Calculated properties

aqueous [Cd(C3H2O4)2(H2O)3]²⁻ (octahedral, singlet, ligand bound by 3 carboxyl O; ligand, in any protonation state: malonate) was studied in B3LYP-D4/C-PCM with no outer waters, where its highest harmonic wavenumber equals 3833 cm-1.
Within r2SCAN, a F–Zr defect pair (F_{i}–Zr_{In}) in cubic In2O3 (charge 0, on the In site with 6 O at 2.13 to 2.23 Å, atom: F with 1 Zr at 2.12 Å, 3 In at 2.21 to 2.73 Å and 6 O at 2.36 to 2.68 Å, part of the defect) is found to have a Bader charge of F (ground state) of -0.79 e.
The band of the symmetric Si-C stretch of CH3 bonded to Si (mixed with the symmetric Si-O stretch of O bonded to two Si; one mode per cell) at the reacting site after the step O-H* + SiMe3(NMe2) → O-SiMe3* + HNMe2 on (OH + H)/Si(100)-(2×1) with one pair on every dimer and all pairs oriented alike along the row (computational cell 1.2 nm² in area) was studied in PBEsol (remark: the product may have lower forms), where its mean length of the stretching bonds equals 1.866 Å.
An ordered monolayer of the phosphonic acid C2H7O3P (R-PO(OH)2 → RPO3H* + ½ H2, R = ethyl) on unmodified silver (111) (coverage 4.63 molecules nm⁻², 1 per surface cell) was studied in optB88-vdW on rev-vdW-DF2 geometries (remark: not checked against measurements; noisy by about 0.05 eV), where its work function of the uncoated surface equals 4.77 eV.
A freestanding 1.45-nm-thick (010)-oriented thin film of TiSi (No. 62) (8-atomic-layer film with current flowing along [001] at 300 K) was studied in RPBE on rescaled r2SCAN geometries (remark: not checked against measurements), where its ballistic conductance per width equals 4.61 G₀/nm, its ballistic conductance per cross-sectional area equals 0.243 ×10¹⁵ S/m², its ratio to the bulk's ballistic conductance per area equals 1.04 and its ratio to the bulk's conductivity (at the same constant relaxation time) equals 0.601.
Within HSE06 (partly with r2SCAN force constants) + T-matrix and Boltzmann transport, an interstitial C atom (C_{i}) in beta-Ga2O3 (No. 12) (q = +4, without phonon-carrier scattering, orientational average) (remark: the same calculation in r2SCAN missed its lab check on dopants that give free carriers; the defect's scattering is probably a little low; rough, as a distortion around the defect is nearly unstable) is found to have a threshold defect concentration (lowering the lattice thermal conductivity at 300 K by 10%) of 6.9e+18 cm⁻³ and a threshold defect concentration (lowering the lattice thermal conductivity at 300 K by 50%) of 1.2e+20 cm⁻³.
O3 on (2×2)-reconstructed GaAs(100) with one H per surface As dimer (molecular adsorbate, areal density 0.78 nm⁻²) was studied in r2SCAN+rVV10 (remark: at best metastable, as a reacted form is lower in r2SCAN+rVV10; a bond of the surface opens), where its deformation energy of the surface equals 2.90 eV, its deformation energy of the adsorbate equals 1.35 eV, its interaction energy of the deformed adsorbate and surface equals -6.68 eV, its nonlocal dispersion term of the adsorption energy equals -0.15 eV, its zero-point energy change on adsorption equals 0.03 eV and its highest harmonic wavenumber of the adsorbate equals 893 cm-1.
an O-vacancy defect near the Hf0.5Zr0.5O2(100) (orthorhombic)/Al2O3 (amorphous) interface (0.1 Å into the orthorhombic Hf0.5Zr0.5O2 from interface 2, at a site bonded to 1 Al + 1 Hf + 1 Zr) was studied in HSE06 (remark: one site in one model), where its net spin moment (charge state 0) equals 0.00 μB and its shortest distance across the vacancy, Al-Hf (charge state 0) equals 3.08 Å.
Within DD-RSH-CAM, substitutional Pd on the Mg site (PdMg) in ordered Mg0.5Zn0.5O (No. 26) (ordered alloy) (remark: less sure for a partly filled d or f shell; the host's gap may be too wide) is found to have a transition level above valence band (+1/0) of 2.62 eV, a transition level below conduction band (+1/0) of 3.11 eV, a transition level above valence band (0/-1) of 4.54 eV and a transition level below conduction band (0/-1) of 1.19 eV.
Substitutional Tc on the Ti site (TcTi) in antiferrodistortive TiSrO3 (spin-polarized, total moment 2 μB at charge state +1 and 3 μB at charge state 0) was studied in HSE06 (remark: depends on the cell's size; may include a distortion of the host itself), where its mass-weighted displacement ΔQ between the charge states (+1/0) equals 1.49 amu^½ Å and its largest displacement of an atom between the charge states (+1/0) equals 0.09 Å.
Within LAK on r2SCAN geometries, an O atom (bonded to 2 In and 1 Ga; 2.78 Å from the defect) at interstitial H (charge +1; as a hydroxyl; nearest metals Zn at 2.4 Å, In at 2.5 Å, Zn at 2.5 Å, Ga at 2.6 Å and Zn at 2.7 Å) in amorphous In-Ga-Zn oxide (In:Ga:Zn = 3:2:1) (remark: such values missed their lab check; a learned potential made the glass) is found to have a quadrupole coupling C_Q of ¹⁷O of 4.74 MHz.
the gas-phase dissociation S(NEt2)2 → S(NEt2) + NEt2 was studied in B2GP-PLYP-D3(BJ)//ωB97X-D3(BJ) (remark: not checked against measurements), where its bond dissociation energy at 0 K equals 1.91 eV.
N_O near the SiO2/GaN heterointerface on the polar faces (6.0 Å into amorphous SiO2 from interface 2 (N face, (000-1), of GaN), site bonded to 2 Si) was studied in HSE06 (remark: one site in one model; a lower electronic state wasn't relaxed; includes a wider rearrangement of the stack; not converged with the cell's size; this method missed its lab check), where its vertical level above valence band of GaN (charge +3 to +2) equals 2.35 eV, its relaxation energy after the vertical transition (charge +3 to +2) equals 1.58 eV and its mass-weighted displacement ΔQ between the charge states (+3/+2) equals 1.9 amu^½ Å.
Within r2SCAN, the nitrogen vacancy with added fluorine near the interface of pseudomorphic Al0.25Ga0.75N on GaN(0001) (1.0 Å into the Al0.25Ga0.75N from interface 1, the Ga face, (0001), of GaN against Al0.25Ga0.75N) (remark: one site in one model; not checked against measurements) is found to have a binding energy (positive if bound) relative to a free F atom (charge +2 before and after) of 6.45 eV, a binding energy (positive if bound) relative to a free F atom (charge +1 before and after) of 4.00 eV, a binding energy (positive if bound) relative to a free F atom (charge 0 before and after) of 4.50 eV, a binding energy (positive if bound) relative to a free F atom (Fermi level at the VBM of GaN) of 6.35 eV, a binding energy (positive if bound) relative to a free F atom (Fermi level at mid-gap of GaN) of 5.17 eV and a binding energy (positive if bound) relative to a free F atom (Fermi level at the CBM of GaN) of 4.39 eV.
gaseous Ph (name: phenyl radical) was studied in G0W0@ωB97X-D3(BJ)//ωB97X-D3(BJ) (remark: not checked against measurements), where its binding energy of occupied level 13 (counted from the highest, with levels of like energy grouped) equals 20.0 eV, its binding energy of occupied level 14 (counted from the highest, with levels of like energy grouped) equals 23.6 eV, its binding energy of occupied level 15 (counted from the highest, with levels of like energy grouped) equals 23.9 eV and its binding energy of occupied level 16 (counted from the highest, with levels of like energy grouped) equals 26.7 eV.
the reaction MoO2Br2* → MoO2Br* + Br* on Si-terminated Mo3Si(110) precovered with 14.8 H per nm² (1.35 nm² cell) was studied in harmonic transition-state theory on rev-vdW-DF2 (remark: this method missed its lab check on clean surfaces' barriers; the barrier may be too high, as the path starts above the reactants' lowest state; the layer rearranges into a higher form than its reference, and a lower one may exist; may be too fast, as any rise to the separated fragments isn't counted), where its log10 of the reaction probability per collision from the gas (300 °C, if the layer doesn't block it) equals 0.0.
Within rev-vdW-DF2, PH2 on the (100) surface of rhodium (remark: this method missed its lab check) is found to have a formation energy (against PH3(g) and H2(g)) of -2.15 eV.
the aqueous oxidation of the Si-Si bond of SiH2-SiH2 in the ring SiH2(SiH2)4 (a cluster model of amorphous silicon) by H2O2 (multistep oxidation in 1 M etchant with 3 extra explicit solvent waters) was studied in ωB97M-V/SMD//B3LYP-D4 (remark: this method missed its lab check; in ωB97M-V/SMD it lies below a neighboring minimum, so is no barrier from that side), where its Gibbs energy of the first transition state relative to the separated reactants (Si-O forms and 2 H transfers, 25 °C) equals 98.2 kJ/mol.
Within HSE06-D3//r2SCAN+rVV10, SiMe3Cl adsorbed on bare amorphous Al2O3 (coverage 0.90 per nm², reacted: split into SiC3H9 (on O) and Cl (on Al), 1 Si-Cl bond opened) (remark: not checked against measurements; one small patch, and a learned potential made the glass; other products may be lower) is found to have a reactive adsorption energy from the gas (negative if exothermic) of -2.52 eV.
Within optB86b-vdW, a parallel bilayer of GaSe-type AlSe on PtSe2 in AbC CaaC stacking (site order bottom to top, uppercase = anion, coherently strained layers) (remark: not checked against measurements) is found to have an electrostatic potential step (vacuum above minus below) of 114.8 mV.
Within transition-state theory on HSE06-D3(BJ)//r2SCAN+rVV10 with a ωB97M-V cluster correction, the reaction O-GaEt2* + N2H4 → O-GaEt(NHNH2)* + C2H6 (co-reactant's ligand exchange; following O-H* + GaEt3 → O-GaEt2* + C2H6; the grafted Ga is bonded to one O and one OH of the surface) on hydroxylated α-cristobalite SiO2(101) (single silanols, 4.9 OH/nm²) (simulation box cross-sectional area: 1.63 nm2) (remark: r2SCAN+rVV10 missed its lab check on barriers) is found to have a log10 of the rate constant of crossing the barrier in s⁻¹ (from the adsorbed state, 100 °C) of -4.0, a log10 of the rate constant of crossing the barrier in s⁻¹ (from the adsorbed state, 200 °C) of -0.5, a log10 of the rate constant of crossing the barrier in s⁻¹ (from the adsorbed state, 300 °C) of 1.8 and a log10 of the rate constant of crossing the barrier in s⁻¹ (from the adsorbed state, 400 °C) of 3.5.
Pd at the Σ5 (001) twist grain boundary in fcc Cu (one solute atom per 0.64 nm²) was studied in r2SCAN (remark: only its sign was checked against measurements), where its Rice-Wang change in the work of separation per solute atom (negative if embrittling) (solute at its most stable site on either fracture surface) equals 0.18 eV and its change in the work of separation per area (solute at its most stable site on either fracture surface) equals 0.05 J/m².
C on O's site in HfO2 (Pca21) (on the O site with 4 Hf neighbours at a mean 2.18 Å, net spin 0 μB at charge +4 and 1 μB at charge +3, in a metastable form at charge +3) was studied in HISS (remark: it has rearranged away from the named sites; such values missed their lab check), where its relaxation energy (charge +4, from the geometry of charge +3) equals 1.50 eV, its Huang Rhys factor (charge +4, from the geometry of charge +3) equals 70, its effective phonon energy (charge +4, along the +4/+3 configuration coordinate) equals 18 meV, its relaxation energy (charge +3, from the geometry of charge +4) equals 1.39 eV, its Huang Rhys factor (charge +3, from the geometry of charge +4) equals 62 and its effective phonon energy (charge +3, along the +4/+3 configuration coordinate) equals 19 meV.
A C dangling bond (backed by three Si) (charge 0; spin moment 1 μB; 1.0 Å into the 4H-SiC from the interface at the C face (000-1) of 4H-SiC; nearest its centre are C at 0.0 Å, Si at 1.8 Å and Si at 1.9 Å) in a stack of nitrided SiO2 on the 4H-SiC{0001} faces was studied in PBEsol on HSE06 geometries (remark: atoms' shifts narrowly missed their lab check; one small model of the interface), where its initial-state O 1s binding-energy shift caused by the defect (one atom 2.9 Å from the defect's centre) equals 0.01 eV, its initial-state C 1s binding-energy shift caused by the defect (one atom 3.0 Å from the defect's centre) equals -0.03 eV, its initial-state C 1s binding-energy shift caused by the defect (mean over 3 atoms 3.1 Å from the defect's centre) equals -0.01 eV, its initial-state N 1s binding-energy shift caused by the defect (mean over 2 atoms 3.1 Å from the defect's centre) equals 0.00 eV, its initial-state O 1s binding-energy shift caused by the defect (mean over 2 atoms 3.2 Å from the defect's centre) equals -0.04 eV and its initial-state Si 2p binding-energy shift caused by the defect (one atom 3.4 Å from the defect's centre) equals -0.02 eV.
A Si atom (in H6NSi2; bonded to 3 H and N; one of 2 alike) of the adsorbed product of the step SiH3(NSi2H6) → SiH3* + NSi2H6* on clean (100) surface of TiN (coverage 0.86 × 10¹⁴ cm⁻²) was studied in RPBE ΔSCF on r2SCAN+rVV10 geometries (remark: its lab check passed, but had no case like this; the program warned about the relaxation's electronic state; the product may have lower forms), where its core-level Si 2p3/2 binding energy (from the Fermi level, calibrated to one measured line) equals 101.62 eV.
Substitutional vanadium on the Si site next to substitutional Mg on the Si site in 4H-SiC (No. 186) (4H polytype, charge -1, Cs symmetry, atom: the defect's Mg, with 4 C as neighbours) was studied in r2SCAN (remark: the structure may be metastable in r2SCAN), where its single-atom (Einstein) wavenumber (stiffest axis, with all other atoms held) equals 418 cm-1, its single-atom (Einstein) wavenumber (middle axis, with all other atoms held) equals 390 cm-1 and its single-atom (Einstein) wavenumber (softest axis, with all other atoms held) equals 371 cm-1.
Within HISS, a V_S–Cl complex near the a-SiO2/1L-MoS2 interface (at a depth of 1.5 Å in single-layer MoS2 from interface 1) (remark: one site in one model; a broken-symmetry spin state; not checked against measurements) is found to have a binding energy (positive if bound) relative to a free Cl atom (charge -1 before and after) of 2.48 eV.
Si dangling-bond defect of the Si_2O≡Si type near the interface of HfSiO4 on Si(001) (0.7 Å into the Si from interface 1, the upper (001) face of Si against HfSiO4, total charge -1, reaction: Si-H → H in one of that atom's back bonds) was studied in HSE06 (remark: one path at one site in one model; a carrier stays in the bands, so the reacting atoms have another charge; this method missed its lab check), where its forward barrier equals 2.02 eV.
Within DLPNO-CCSD(T)/CBS//B3LYP-D4 plus ωB97M-V/SMD solvation with no outer waters, the ligand exchange [TiO(OH)4]²⁻ + C2H5NO2 → [TiO(C2H3NO2)(OH)2]²⁻ + 2 H2O in water (ligand, in any protonation state: acetohydroxamate) (remark: not checked against measurements, and ωB97M-V/SMD's mean absolute error on binding constants is 9.3 log units) is found to have a log10 of the equilibrium constant at 25 °C of 12.2.
Within HSE06, O interstitial near the amorphous HfO2/amorphous InGaZnO4 interface (3.2 Å into the amorphous HfO2 from interface 2, bonded to 1 Hf + 1 O at charge +2, bonded to 1 Ga + 2 In + 1 Zn at charge -2) (remark: one site in one model; a metastable level; the glass itself may hold the carrier; the defect moves or rebonds away from this site; not converged with the cell's size; its depth differs with its charge; this method missed its lab check; includes rebonding) is found to have a mass-weighted displacement ΔQ between the charge states (-1/-2) of 28.1 amu^½ Å.
the reaction Ir(C2H4)2(Cp)* → Ir(cyclo[CCHCHCHCH])(C2H4)2* + H* on Ir(211) was studied in rev-vdW-DF2 (remark: this method puts whole depositions too far uphill; an adsorbate's ring lies on the surface, and has nearly left its metal), where its reaction energy (each species adsorbed separately) equals -0.74 eV.
Within r2SCAN ΔSCF on r2SCAN+rVV10 geometries, a surface Si atom (bonded to 2 Si and 4 Ti, and to Ge of the adsorbate; level with the adsorbate-free surface's top heavy atom; one of 2 alike) beside reacted GeCl4 (split into Ge (on Si) and 4 × Cl (on Ti)) on pristine C54 TiSi2(001) (coverage 0.64 × 10¹⁴ cm⁻²) (remark: its lab check passed, but had no case like this; the thin slab distorts; the surface is metastable, as it has a lower form; other products may be lower) is found to have a core-level Si 2p3/2 binding energy (from the Fermi level, calibrated to one measured line) of 99.21 eV, a core-level Si 2p3/2 binding-energy shift (relative to the substrate's own line) of 0.24 eV, an initial-state part of the Si 2p3/2 shift (relative to the substrate's own line) of 0.33 eV and a final-state (screening) part of the Si 2p3/2 shift (relative to the substrate's own line) of -0.09 eV.